Simulation summary

We ran r2SCAN ΔSCF on r2SCAN+rVV10 geometries on a surface W atom (bonded to H and 10 W, and to N and C of the adsorbate; 0.1 Å above the adsorbate-free surface's top heavy atom) beside reacted Mo(NMe2)4 (split into C8H22MoN4 (on W) and 2 × H (on W)) on clean W(110) surface (adsorbate coverage of 0.88 per nm²) (remark: its lab check passed, but had no case like this; other products may be lower) and found that its W 4f7/2 XPS peak position on a Fermi-referenced binding-energy scale calibrated with one measured line is 31.69 eV, its W 4f7/2 chemical shift referenced to the substrate's own W 4f7/2 line is 0.30 eV, its initial-state contribution to the W 4f7/2 core-level shift relative to the substrate peak is 0.40 eV and its final-state component of the W 4f7/2 CLS (referenced to the substrate line) is -0.10 eV.